hexagonal In3Ir2Y3 [P-62m, hexagonal]; DFT (r2SCAN); ħω_p (intraband, unscreened): 3.88 eV; minimum unscreened ħω_p over polarizations: 3.38 eV; lowest bulk plasmon energy: 13.93 eV; −ε1/ε2 at 633 nm: 0.36; percentage of solar radiation absorbed by an opaque slab: 36 %; daylight transmittance of a 10 nm film: 28 %
rhombohedral IrTi3S8 [R-3m, rhombohedral]; r2SCAN+rVV10; ħω_p (intraband, unscreened): 2.52 eV; minimum unscreened ħω_p over polarizations: 0.33 eV; lowest bulk plasmon energy: 7.45 eV; percentage of solar radiation absorbed by an opaque slab: 65 %; daylight transmittance of a 10 nm film: 43 %; energy width ΔE of the hyperbolic window: 0.27 eV
tetragonal In4RhSc5 [P4/mmm, tetragonal]; DFT (r2SCAN); ħω_p (intraband, unscreened): 3.69 eV; minimum unscreened ħω_p over polarizations: 3.17 eV; lowest bulk plasmon energy: 12.48 eV; percentage of solar radiation absorbed by an opaque slab: 47 %; daylight transmittance of a 10 nm film: 27 %; energy width ΔE of the hyperbolic window: 0.00 eV
MgZrPd4Zn2 [P4/mmm]; DFT (r2SCAN); ħω_p (intraband, unscreened): 5.31 eV; minimum unscreened ħω_p over polarizations: 3.93 eV; lowest bulk plasmon energy: 12.07 eV; −ε1/ε2 at 633 nm: 0.12; percentage of solar radiation absorbed by an opaque slab: 41 %; daylight transmittance of a 10 nm film: 35 %
tetragonal Ru2MnTi [P4/mmm, tetragonal]; DFT (r2SCAN); ħω_p (intraband, unscreened): 4.75 eV; minimum unscreened ħω_p over polarizations: 4.67 eV; lowest bulk plasmon energy: 10.43 eV; percentage of solar radiation absorbed by an opaque slab: 41 %; daylight transmittance of a 10 nm film: 11 %; energy width ΔE of the hyperbolic window: 0.00 eV
trigonal Ga2InPd2Sc [P-3m1, trigonal]; DFT (r2SCAN); ħω_p (intraband, unscreened): 5.74 eV; lowest bulk plasmon energy: 12.85 eV; −ε1/ε2 at 633 nm: 0.66; percentage of solar radiation absorbed by an opaque slab: 36 %; daylight transmittance of a 10 nm film: 35 %; energy width ΔE of the hyperbolic window: 0.00 eV
hexagonal InScCa [P6_3/mmc, hexagonal]; DFT (r2SCAN); ħω_p (intraband, unscreened): 1.66 eV; lowest bulk plasmon energy: 3.99 eV; above-plasmon transparency window width: 0.00 eV; −ε1/ε2 at 633 nm: 0.24; percentage of solar radiation absorbed by an opaque slab: 43 %; daylight transmittance of a 10 nm film: 33 %
tetragonal Al5RhRu4 [P4/mmm, tetragonal]; DFT (r2SCAN); ħω_p (intraband, unscreened): 6.61 eV; minimum unscreened ħω_p over polarizations: 5.66 eV; lowest bulk plasmon energy: 23.16 eV; −ε1/ε2 at 633 nm: 0.50; percentage of solar radiation absorbed by an opaque slab: 35 %; daylight transmittance of a 10 nm film: 53 %
Ba4PdPtCl2 [P2/m]; r2SCAN+rVV10; ħω_p (intraband, unscreened): 2.79 eV; minimum unscreened ħω_p over polarizations: 1.33 eV; lowest bulk plasmon energy: 1.41 eV; interband absorption edge: 0.59 eV; above-plasmon transparency window width: 0.00 eV; percentage of solar radiation absorbed by an opaque slab: 70 %
Zr2Pt3 [Cmcm]; DFT (r2SCAN); ħω_p (intraband, unscreened): 3.58 eV; minimum unscreened ħω_p over polarizations: 3.40 eV; lowest bulk plasmon energy: 12.66 eV; percentage of solar radiation absorbed by an opaque slab: 50 %; daylight transmittance of a 10 nm film: 34 %; energy width ΔE of the hyperbolic window: 0.00 eV
tetragonal Au4Cu2La [I4/mmm, tetragonal]; DFT (r2SCAN); ħω_p (intraband, unscreened): 4.51 eV; minimum unscreened ħω_p over polarizations: 4.39 eV; lowest bulk plasmon energy: 10.68 eV; −ε1/ε2 at 633 nm: 0.60; percentage of solar radiation absorbed by an opaque slab: 36 %; daylight transmittance of a 10 nm film: 32 %
tetragonal AgMg2Sc2 [I4/mmm, tetragonal]; DFT (r2SCAN); ħω_p (intraband, unscreened): 3.91 eV; minimum unscreened ħω_p over polarizations: 2.99 eV; lowest bulk plasmon energy: 11.48 eV; −ε1/ε2 at 633 nm: 0.57; percentage of solar radiation absorbed by an opaque slab: 39 %; daylight transmittance of a 10 nm film: 38 %
rhombohedral Pd3NiMg4 [R-3m, rhombohedral]; DFT (r2SCAN); ħω_p (intraband, unscreened): 6.77 eV; lowest bulk plasmon energy: 14.54 eV; −ε1/ε2 at 633 nm: 0.94; percentage of solar radiation absorbed by an opaque slab: 27 %; daylight transmittance of a 10 nm film: 38 %; energy width ΔE of the hyperbolic window: 0.00 eV
trigonal Hf2YP3 [P-3m1, trigonal]; DFT (r2SCAN); ħω_p (intraband, unscreened): 4.73 eV; minimum unscreened ħω_p over polarizations: 3.94 eV; lowest bulk plasmon energy: 18.53 eV; percentage of solar radiation absorbed by an opaque slab: 48 %; daylight transmittance of a 10 nm film: 51 %; energy width ΔE of the hyperbolic window: 0.00 eV
tetragonal Sn3Cu4Ca2Ge [P-4m2, tetragonal]; DFT (r2SCAN); ħω_p (intraband, unscreened): 5.75 eV; minimum unscreened ħω_p over polarizations: 5.10 eV; lowest bulk plasmon energy: 12.97 eV; −ε1/ε2 at 633 nm: 0.99; percentage of solar radiation absorbed by an opaque slab: 34 %; daylight transmittance of a 10 nm film: 49 %
hexagonal V3Ta2Ge [P6_3/mmc, hexagonal]; DFT (r2SCAN); ħω_p (intraband, unscreened): 3.16 eV; minimum unscreened ħω_p over polarizations: 2.88 eV; lowest bulk plasmon energy: 9.75 eV; −ε1/ε2 at 633 nm: 0.10; percentage of solar radiation absorbed by an opaque slab: 40 %; daylight transmittance of a 10 nm film: 19 %
trigonal Ga7Ag2 [P-31m, trigonal]; DFT (r2SCAN); ħω_p (intraband, unscreened): 8.51 eV; minimum unscreened ħω_p over polarizations: 7.72 eV; lowest bulk plasmon energy: 13.07 eV; −ε1/ε2 at 633 nm: 1.3; percentage of solar radiation absorbed by an opaque slab: 14 %; daylight transmittance of a 10 nm film: 10 %
hexagonal Au3Sr7 [P6_3mc, hexagonal]; DFT (r2SCAN); ħω_p (intraband, unscreened): 1.84 eV; lowest bulk plasmon energy: 3.79 eV; above-plasmon transparency window width: 0.00 eV; −ε1/ε2 at 633 nm: 0.94; percentage of solar radiation absorbed by an opaque slab: 34 %; daylight transmittance of a 10 nm film: 49 %
tetragonal SnCoLa2Ca [P4/mmm, tetragonal]; DFT (r2SCAN); ħω_p (intraband, unscreened): 3.22 eV; minimum unscreened ħω_p over polarizations: 1.98 eV; lowest bulk plasmon energy: 11.90 eV; −ε1/ε2 at 633 nm: 0.01; percentage of solar radiation absorbed by an opaque slab: 46 %; daylight transmittance of a 10 nm film: 32 %
tetragonal Ba5Si3F [I4/mcm, tetragonal]; DFT (r2SCAN); ħω_p (intraband, unscreened): 1.74 eV; minimum unscreened ħω_p over polarizations: 0.72 eV; lowest bulk plasmon energy: 8.79 eV; percentage of solar radiation absorbed by an opaque slab: 60 %; daylight transmittance of a 10 nm film: 36 %; energy width ΔE of the hyperbolic window: 0.22 eV
tetragonal NiSmB4 [I4/mmm, tetragonal]; DFT (r2SCAN); ħω_p (intraband, unscreened): 2.77 eV; lowest bulk plasmon energy: 18.85 eV; percentage of solar radiation absorbed by an opaque slab: 49 %; daylight transmittance of a 10 nm film: 32 %; energy width ΔE of the hyperbolic window: 0.00 eV; average interband contribution to Im(ε) in the 800–2500 nm range: 29
Pd4AuTe8 [R-3m]; r2SCAN+rVV10; ħω_p (intraband, unscreened): 3.65 eV; lowest bulk plasmon energy: 16.72 eV; −ε1/ε2 at 633 nm: 0.53; percentage of solar radiation absorbed by an opaque slab: 37 %; daylight transmittance of a 10 nm film: 29 %; energy width ΔE of the hyperbolic window: 0.00 eV
tetragonal Al4Rh5Sc [P4/mmm, tetragonal]; DFT (r2SCAN); ħω_p (intraband, unscreened): 3.95 eV; minimum unscreened ħω_p over polarizations: 3.72 eV; lowest bulk plasmon energy: 19.06 eV; percentage of solar radiation absorbed by an opaque slab: 47 %; daylight transmittance of a 10 nm film: 32 %; energy width ΔE of the hyperbolic window: 0.00 eV
Ba2PdIn2 [C2/m]; DFT (r2SCAN); ħω_p (intraband, unscreened): 2.84 eV; minimum unscreened ħω_p over polarizations: 1.75 eV; lowest bulk plasmon energy: 9.38 eV; −ε1/ε2 at 633 nm: 0.33; percentage of solar radiation absorbed by an opaque slab: 44 %; daylight transmittance of a 10 nm film: 41 %